Si(001) with an overlayer of SiO<sub>2</sub> (model 3), Si atom (bonded to 1 F at 1.61 Å and 3 Si at 2.31 to 2.37 Å; bonded to the added F; 0.9 Å into the Si from the interface) at a Si dangling bond (backed by three Si, a centre of the Pb family) with added F (charge 0; 0.5 Å into the Si from the interface) in a stack; r2SCAN ΔSCF on HSE06 geometries (remark: atoms' shifts narrowly missed their lab check; one small model of the interface; the frozen core made Si's shifts 12% too large in test molecules); Si 2p binding energy shift with respect to the average in the interior of defect-free silicon: 0.99 eV